Computed values

With r²SCAN, we obtain for F at the (11-21)[1-100] symmetric tilt grain boundary in hcp Ru (substituting for Ru, 1.19 solute atoms per nm²) a shortest F-Ru distance of 2.19 Å, a Bader charge of the F solute of -0.70 e and an expansion normal to the boundary, relative to the clean one of -0.01 Å.